Cs$_{3}$Pr$_{2}$PmSe$_{6}$ (space group C2/m)
functional: r2SCAN+rVV10
conduction-band effective mass along a: 0.45 m_e
b-axis electron effective mass: 0.45 m_e
conduction-band effective mass normal to the (001) plane: 0.62 m_e

BaMo$_{2}$O$_{4}$(PO$_{4}$)$_{2}$ (space group P2$_{1}$/c)
functional: GW (G0W0@r2SCAN)
theoretical minimum direct band gap: 5.65 eV
Z(VBM): 0.77
CBM quasiparticle weight Z: 0.78
theoretical fundamental gap including spin–orbit effects: 5.59 eV
theoretical min. direct gap (incl. SOC): 5.64 eV

cubic perovskite CsSnI$_{3}$
functional: r2SCAN+rVV10
valence-band separation E$_{v1}$ − E$_{v2}$: 2.11 eV

NaBaRhH$_{6}$ (space group F$\bar{4}$3m)
functional: r²SCAN
enthalpy of formation: -0.56 eV atom⁻¹

ZrPd6Ag (space group P4/mmm)
functional: r²SCAN
unscreened Drude ħω_p: 4.45 eV
minimum unscreened ħω_p over polarizations: 3.90 eV
position of the lowest plasmon resonance: 8.75 eV
solar absorptance α$_{s}$ (opaque): 41 %
luminous transmittance T$_{lum}$ for a 10 nm thin film: 15 %
spectral extent of optical hyperbolicity: 0.00 eV

Ca$_{2}$SnBiN (space group P4/mmm), 119Sn Mössbauer effect
functional: r²SCAN
Sn isomer shift δ (vs. CaSnO$_{3}$ or SnO$_{2}$): 2.59 mm/s
Sn quadrupole splitting: 0.23 mm/s
V$_{zz}$(Sn): -2.78 ×10²¹ V/m²
Sn quadrupolar asymmetry parameter η$_{Q}$: 0.00

BiScS3 (space group P21/m)
functional: r2SCAN+rVV10
m* of holes at 5° from the normal to (001): 0.41 m_e
b-axis hole effective mass: 1.0 m_e
valence-band hole effective mass at an angle of 5° to a: 1.1 m_e

Pd$_{6}$In$_{2}$Te (space group P$\bar{6}$2m)
functional: r²SCAN
worst-axis resistivity scaling figure of merit ρ$_{0}$ × λ: 23.2 ×10⁻¹⁶ Ω m²

BaCa$_{4}$Au$_{5}$ (space group P4/mmm)
functional: r²SCAN
real part of the dielectric constant at a wavelength of 633 nm: -4.0
ε$_{2}$ at 633 nm: 4.0

EuFeOSe (space group P4/nmm)
functional: r²SCAN
unscreened plasma frequency: 1.17 eV
v$_{F}$,rms: 1.07 ×10⁵ m/s
ρ$_{0}$ × λ: 46.2 ×10⁻¹⁶ Ω m²
min. plasma freq.: 0.55 eV
largest principal plasma frequency: 1.38 eV
best-axis ρλ: 35.5 ×10⁻¹⁶ Ω m²

WMoCr (space group P3m1)
functional: r²SCAN
number of electrons in occupied 5d states per W atom: 4.8
mean energy of the filled tungsten 5d states measured from the Fermi level: -3.07 eV
number of electrons in occupied 4d states per Mo atom: 5.2
mean energy of the filled molybdenum 4d states measured from the Fermi level: -3.10 eV
number of electrons in occupied 3d states per Cr atom: 5.1
mean energy of the filled chromium 3d states measured from the Fermi level: -2.27 eV

Hf2Ni2Pt (space group P4/mbm)
functional: r²SCAN
unscreened Drude ħω_p: 4.27 eV
minimum unscreened ħω_p over polarizations: 3.49 eV
position of the lowest plasmon resonance: 14.92 eV
−ε$_{1}$/ε$_{2}$ at 633 nm: 0.11
solar absorptance α$_{s}$ (opaque): 42 %
luminous transmittance T$_{lum}$ for a 10 nm thin film: 31 %